DFT results

formula & symmetry & case & method & volume [Å³/atom] \\
\hline
Pt3Se5Te3Zr & P3m1, No. 156 & - & rev-vdW-DF2 & 23.2 \\
BiNiZr & Cmcm, No. 63 & - & rev-vdW-DF2 & 21.8 \\
GaNbZr & I4/mmm, No. 139 & +2% [110] uniaxial strain & r2SCAN meta-GGA & 19.1 \\
O14Sc3Ta2Y3 & C2, No. 5 & - & MACE-MPA-0 (machine-learned potential) & 12.9 \\